Calculated properties

1. ordered TiSi$_{0.5}$Ge$_{0.5}$O$_{4}$ in Imm2, -3% biaxial strain in the (001) plane: HSE06 calculated energy band gap 3.27 eV
2. Hg$_{3}$S$_{2}$Te in C2, +3.6% biaxial strain in the (100) plane, other dimensions held: GW (G0W0 from PBE) calculated energy band gap 1.41 eV